Calculations on the conversion of adsorbed CCHCHCHCC and adsorbed oxygen into adsorbed CCHCCHCC and adsorbed OH on Ru(10-15) with rev-vdW-DF2 (remark: this method missed its lab check; the barrier may be too low, as DFT didn't follow the whole path; the barrier may be far too high, as the path may not begin at the reactant's lowest pose) yield a ΔE‡ from the separately adsorbed reactants of 2.34 eV.
With optB88-vdW//rev-vdW-DF2, we obtain for *NbBr5 + *SiI3 → *NbBr4 + *SiBrI3 on Si-terminated NbSi2(10-12) (remark: the same calculation in rev-vdW-DF2 missed its lab check; further bonds break past the saddle) a ΔE‡ from the separately adsorbed reactants of 0.93 eV.
Calculations on the elementary step MoF6* + Si* ⟶ MoF5* + SiF* on Si-precovered Mo(110) at 10.7 Si per nm² (1.12 nm² cell) with r²SCAN+rVV10//rev-vdW-DF2 (remark: the same calculation in rev-vdW-DF2 missed its lab check on clean surfaces' barriers; the surface itself rearranges; an adsorbed state may be short-lived; only an estimate, as no saddle converged; further bonds break past the saddle) yield a ΔE‡ from the separately adsorbed reactants of 0.43 eV.
With rev-vdW-DF2, we obtain for the conversion of adsorbed CH2CHCHO and adsorbed oxygen into adsorbed CHCHCHO and adsorbed OH on Cu(111) (remark: this method missed its lab check) a ΔE‡ from the separately adsorbed reactants of 1.01 eV.
With rev-vdW-DF2, we obtain for the reaction IrCl(CO)3* + Si(CH3)3* → Ir(CO)3* + SiCl(CH3)3* on Ir(111) (remark: this method missed its lab check) a ΔE‡ from the separately adsorbed reactants of 1.30 eV.
With optB88-vdW//rev-vdW-DF2, we obtain for the reaction N2H4* + CH3O* → CH3OH* + NH2NH* on N-terminated ε-TaN(10-11) (remark: the same calculation in rev-vdW-DF2 missed its lab check) a ΔE‡ from the separately adsorbed reactants of 1.12 eV.
With optB88-vdW//rev-vdW-DF2, we obtain for the reaction H2O* + Br* → HBr* + OH* on Si-terminated Mo3Si(110) (remark: the same calculation in rev-vdW-DF2 missed its lab check) a ΔE‡ from the separately adsorbed reactants of 0.72 eV.
Calculations on the conversion of adsorbed CH3NC(CH3)NC and adsorbed oxygen into adsorbed CH2NC(CH3)NC and adsorbed OH on Rh(111) with optB88-vdW//rev-vdW-DF2 (remark: the same calculation in rev-vdW-DF2 missed its lab check) yield a ΔE‡ from the separately adsorbed reactants of 1.42 eV.
With RPBE//rev-vdW-DF2, we obtain for the reaction ScCl3* + Al* → ScCl2* + AlCl* on Al/Sc-terminated Al3Sc(111) precovered with 16.4 Al per nm² (1.16 nm² cell) (remark: the surface itself rearranges; the layer rearranges into a lower form than its reference; an adsorbed state may be short-lived) a ΔE‡ from the separately adsorbed reactants of 0.82 eV.
Calculations on the reaction SiCH3* + H* → CH4* + Si* on Si-terminated C49-TiSi2(021) (axes a < c < b) with optB88-vdW//rev-vdW-DF2 (remark: the same calculation in rev-vdW-DF2 missed its lab check) yield a ΔE‡ from the separately adsorbed reactants of 2.17 eV.
Calculations on the RhF6 + AlCl2 → RhF5 + AlCl2F reaction with all species adsorbed on Al/Rh-terminated RhAl(110) with r²SCAN+rVV10//rev-vdW-DF2 (remark: the same calculation in rev-vdW-DF2 missed its lab check; only an estimate, as no saddle converged; the top lies below the separated reactants or products) yield a ΔE‡ from the separately adsorbed reactants of -1.39 eV.
With r²SCAN+rVV10//rev-vdW-DF2, we obtain for SiF* + H* → HF* + Si* on the Si-terminated IrSi(011) surface (b < a < c) (remark: the same calculation in rev-vdW-DF2 missed its lab check) a ΔE‡ from the separately adsorbed reactants of 2.05 eV.
With rev-vdW-DF2, we obtain for the conversion of adsorbed Ti(N(CH3)2)2Cl2 and Al(CH3)2 species into adsorbed Ti(N(CH3)2)2Cl and Al(CH3)2Cl species on Al3Ti(110) with Al termination (remark: this method missed its lab check; further bonds break past the saddle) a ΔE‡ from the separately adsorbed reactants of 0.64 eV.
Calculations on the reaction W(OH)Cl4* + H* → WCl4* + H2O* on Si-terminated tetragonal WSi2(112) with rev-vdW-DF2 (remark: this method missed its lab check; the surface itself rearranges; a lower path, on which other bonds change too, may exist; a much lower path may exist; only an estimate, as no saddle converged; a reactant or product has no intact minimum; further bonds break past the saddle) yield a ΔE‡ from the separately adsorbed reactants of 2.86 eV.
With rev-vdW-DF2, we obtain for the conversion of adsorbed NH2 and adsorbed oxygen into adsorbed NH and adsorbed OH on Pt(111) (remark: this method missed its lab check) a ΔE‡ from the separately adsorbed reactants of 0.97 eV.
Calculations on the reaction Rh(acac)* + H* → Rh* + Hacac* on Si-terminated MnP-type RhSi(011) (axes b < a < c) (Hacac: acetylacetone (enol), acac: acetylacetonate) with RPBE//rev-vdW-DF2 (remark: the saddle is only one stage's, and another may be higher; the barrier may be far too high, as the path may not begin at the reactant's lowest pose; DFT didn't follow the whole path) yield a ΔE‡ from the separately adsorbed reactants of 1.54 eV.
With optB88-vdW//rev-vdW-DF2, we obtain for the reaction MoBr4* + Si* → MoBr3* + SiBr* on Mo/Si-terminated tetragonal MoSi2(110) (remark: the same calculation in rev-vdW-DF2 missed its lab check) a ΔE‡ from the separately adsorbed reactants of 1.05 eV.
Calculations on the reaction WCp2* + O* → W(cyclo[CCHCHCHCH])(Cp)* + OH* on W(110) with optB88-vdW//rev-vdW-DF2 (remark: the same calculation in rev-vdW-DF2 missed its lab check) yield a ΔE‡ from the separately adsorbed reactants of 1.65 eV.
Calculations on the conversion of adsorbed CH3CH(CH3)NC(CH3)(O)NCH(CH3)CH3 and adsorbed oxygen into adsorbed CH3CH(CH3)NC(CH3)(O)NC(CH3)CH3 and adsorbed OH on Co(0001) with r²SCAN+rVV10//rev-vdW-DF2 (remark: the same calculation in rev-vdW-DF2 missed its lab check; its magnetic state may differ from rev-vdW-DF2's) yield a ΔE‡ from the separately adsorbed reactants of 1.43 eV.
Calculations on the conversion of adsorbed CH3N(C)CH2CN(CH2)CH3 and adsorbed oxygen into adsorbed CH3N(C)CH2CN(CH)CH3 and adsorbed OH on Ni(111) with optB88-vdW//rev-vdW-DF2 (remark: the same calculation in rev-vdW-DF2 missed its lab check) yield a ΔE‡ from the separately adsorbed reactants of 1.37 eV.
Calculations on the reaction Ti(N(CH3)2)4* + H* → Ti(N(CH3)2)3* + HN(CH3)2* on Al-terminated γ-TiAl(110) with optB88-vdW//rev-vdW-DF2 (remark: the same calculation in rev-vdW-DF2 missed its lab check; a lower path, on which other bonds change too, may exist) yield a ΔE‡ from the separately adsorbed reactants of 1.68 eV.
With RPBE//rev-vdW-DF2, we obtain for the reaction Ti(N(CH3)2)2Cp(NH)* + H* → Ti(N(CH3)2)Cp(NH)* + HN(CH3)2* on N/Ti-terminated TiN(100) a ΔE‡ from the separately adsorbed reactants of 0.99 eV.
With RPBE//rev-vdW-DF2, we obtain for *Al(C2H5)3Br + *TaBr4 → *Al(C2H5)2Br + *Ta(C2H5)Br4 on Al-terminated Al3Ta(110) (remark: the barrier may be too low, as DFT didn't follow the whole path) a ΔE‡ from the separately adsorbed reactants of 2.22 eV.
Calculations on the step H2O* + Cl* → HCl* + OH* on the Ni-terminated δ-Ni2Si(100) surface (axis setting b < a < c) with r²SCAN+rVV10//rev-vdW-DF2 (remark: the same calculation in rev-vdW-DF2 missed its lab check; a lower minimum lies just before the saddle; the top lies below the separated reactants or products) yield a ΔE‡ from the separately adsorbed reactants of 0.74 eV.